DFT results

mBEEF gives a neutral phosphorus vacancy defect (Vac_P) (next to 2 Al and 2 In) in ordered In0.4Al0.6P0.4As0.6 (Cm) (30-atom cell, from the pure elements) (remark: doubtful: it includes the strain energy of another functional's geometry) a formation energy of 3.6 eV.

DFT (LDA) predicts that the B2 BeCu (110) surface (3.8 Å film) (remark: doubtful: it includes the strain energy of another functional's geometry) has a surface energy of 2.1 J m-2.